{"formula": "bare Ir(111)", "case": "surface Ir atom (bonded to 9 Ir, and to Cl and Mo of the adsorbate; 0.1 Å above the adsorbate-free surface's top heavy atom) beside the adsorbed product of the step MoO2Cl2 → MoOCl2* + O*, coverage 0.98 per nm²", "xc": "r2SCAN on r2SCAN+rVV10 geometries", "remark": "the product may have lower forms", "Bader charge on Ir in the ground state [e]": -0.04, "Bader charge of Ir with the core hole (hole charge included) [e]": -0.19}
{"formula": "Ru-Ti compound RuTi", "sg": "Pm-3m, No. 221", "case": "iridium substitutional on titanium", "xc": "r²SCAN", "net Bader charge of iridium [e]": -0.90, "Ir magnetic moment [μB]": 0.73, "relaxation volume ΔV_rel [Å^3]": -0.3, "closest Ir-Ru contact [Å]": 2.71, "closest Ir-Ti contact [Å]": 2.96}